Computed values

compound, symmetry, system, method, DOS within ~0.2 eV of EF [states/eV per atom]
trigonal Ni2AgCuIn2, "P3m1, trigonal", "(11-20) facet, 8.7 Å film", r2SCAN meta-GGA, 0.566
trigonal Zr8NO2, "P-3m1, trigonal", "(10-10) facet, 17.5 Å film", HSE03, 0.629